Calculated properties

Task: estimate the r2SCAN meta-GGA result for Ge(SeO$_{3}$)$_{2}$ [P2$_{1}$/c].
Answer: average partial charge on germanium by Bader partitioning 2.59 e, average partial charge on selenium by Bader partitioning 2.14 e and average partial charge on oxygen by Bader partitioning -1.15 e

Task: estimate the r2SCAN meta-GGA result for MgCoGa$_{3}$ [Pnma].
Answer: average partial charge on magnesium by Bader partitioning 1.55 e, average partial charge on cobalt by Bader partitioning -0.84 e and average partial charge on gallium by Bader partitioning -0.24 e

Task: estimate the r²SCAN+rVV10 result for C$_{17}$H$_{6}$F$_{4}$I$_{2}$N$_{2}$O [P$\bar{1}$].
Answer: average partial charge on carbon by Bader partitioning 0.31 e, average partial charge on hydrogen by Bader partitioning 0.09 e, average partial charge on oxygen by Bader partitioning -1.18 e, average partial charge on nitrogen by Bader partitioning -1.29 e, average partial charge on iodine by Bader partitioning 0.29 e and average partial charge on fluorine by Bader partitioning -0.68 e

Task: estimate the r²SCAN+U+rVV10 result for Co5(TeO3)4Br2 [C2/c].
Answer: average partial charge on cobalt by Bader partitioning 1.42 e, average partial charge on tellurium by Bader partitioning 2.32 e, average partial charge on bromine by Bader partitioning -0.66 e and average partial charge on oxygen by Bader partitioning -1.25 e

Task: estimate the r²SCAN+rVV10 result for BaZr$_{4}$Se$_{8}$ [R$\bar{3}$m].
Answer: average partial charge on barium by Bader partitioning 1.50 e, average partial charge on zirconium by Bader partitioning 1.93 e and average partial charge on selenium by Bader partitioning -1.16 e

Task: estimate the r2SCAN meta-GGA result for Na$_{3}$BiO$_{3}$ [I$\bar{4}$3m].
Answer: average partial charge on sodium by Bader partitioning 0.86 e, average partial charge on bismuth by Bader partitioning 1.51 e and average partial charge on oxygen by Bader partitioning -1.37 e

Task: estimate the r2SCAN meta-GGA result for CaRhTeO$_{6}$ [P312].
Answer: average partial charge on calcium by Bader partitioning 1.68 e, average partial charge on rhodium by Bader partitioning 1.66 e, average partial charge on tellurium by Bader partitioning 3.36 e and average partial charge on oxygen by Bader partitioning -1.12 e

Q: What does r2SCAN meta-GGA give for CaFe3N3 [P21/m]?
A: The average partial charge on calcium by Bader partitioning is 1.49 e, the average partial charge on iron by Bader partitioning is 1.01 e and the average partial charge on nitrogen by Bader partitioning is -1.50 e.

Task: estimate the r2SCAN meta-GGA result for Y$_{6}$C$_{3}$Se$_{2}$ [C2/m].
Answer: average partial charge on yttrium by Bader partitioning 1.70 e, average partial charge on carbon by Bader partitioning -2.38 e and average partial charge on selenium by Bader partitioning -1.53 e

Task: estimate the r2SCAN meta-GGA result for VNi$_{6}$Pd [P4/mmm].
Answer: average partial charge on vanadium by Bader partitioning 1.16 e, average partial charge on nickel by Bader partitioning -0.13 e and average partial charge on palladium by Bader partitioning -0.37 e

Q: What does r2SCAN meta-GGA give for Nd$_{2}$Fe$_{12}$P$_{7}$ [P$\bar{6}$]?
A: The average partial charge on neodymium by Bader partitioning is 1.47 e, the average partial charge on iron by Bader partitioning is 0.40 e and the average partial charge on phosphorus by Bader partitioning is -1.10 e.

Task: estimate the r2SCAN meta-GGA result for MgRuAs [Pnma].
Answer: average partial charge on magnesium by Bader partitioning 1.63 e, average partial charge on ruthenium by Bader partitioning -0.75 e and average partial charge on arsenic by Bader partitioning -0.87 e

Q: What does r2SCAN meta-GGA give for AgZn$_{4}$Ga$_{2}$ [P1]?
A: The average partial charge on silver by Bader partitioning is -0.29 e, the average partial charge on zinc by Bader partitioning is 0.07 e and the average partial charge on gallium by Bader partitioning is -0.01 e.

Task: estimate the r²SCAN+rVV10 result for Tc₂SeS₃ [P1̄, triclinic].
Answer: average partial charge on technetium by Bader partitioning 0.97 e, average partial charge on selenium by Bader partitioning -0.39 e and average partial charge on sulfur by Bader partitioning -0.51 e

Task: estimate the r2SCAN meta-GGA result for Y$_{3}$PdAg$_{2}$In$_{3}$ [P$\bar{6}$2m].
Answer: average partial charge on yttrium by Bader partitioning 1.67 e, average partial charge on palladium by Bader partitioning -1.20 e, average partial charge on silver by Bader partitioning -1.41 e and average partial charge on indium by Bader partitioning -0.33 e

Task: estimate the r2SCAN meta-GGA result for NbNiCu [Immm].
Answer: average partial charge on niobium by Bader partitioning 0.98 e, average partial charge on nickel by Bader partitioning -0.55 e and average partial charge on copper by Bader partitioning -0.43 e